Computed values

a free-standing (101) film of 6 cation layers cut from tetragonal (P42/nmc) ZrO2 (indexed on a 3.6 × 3.6 × 5.2 Å cell, bare, doped with 1 Ta for Zr and 1 N for O per 45 Å² cell, dopants in the outermost cation layer) was studied in LDA on r2SCAN+rVV10 geometries (remark: not checked against measurements), where its energy of solution with monoclinic TaON as reactant and monoclinic ZrO2 as product equals 0.489 eV per Ta and its doping-induced shift of the dopant-side vacuum level relative to the far-side vacuum level equals -0.09 eV.

Within r2SCAN+rVV10, the 6-cation-layer rutile (P42/mnm) TiO2(110) slab in vacuum (2×1 supercell, non-passivated, 1 Ta_Ti and 1 N_O in each 38 Å² cell, dopants placed in the second cation layer) (remark: not checked against measurements) is found to have a solution energy (taking up monoclinic TaON and giving off rutile TiO2) of 0.533 eV per Ta and a doping-induced shift of the dopant-side vacuum level relative to the far-side vacuum level of 0.11 eV.